Computed values

[RPBE ΔSCF on r2SCAN+rVV10 geometries] pristine Pd(111), C atom (in C6H5CoO; bonded to O and Co, and to Pd of the surface) of the adsorbed product of the step CoCp(CO)2 → Co(C5H5)(CO)* + CO*, coverage 0.95 per nm² (remark: not checked against measurements; may be in another magnetic state; the product may have lower forms): core-level C 1s binding-energy shift (relative to C bonded to O and Co in gaseous CoCp(CO)2, after adding the adsorbate-free surface's work function) = -1.93 eV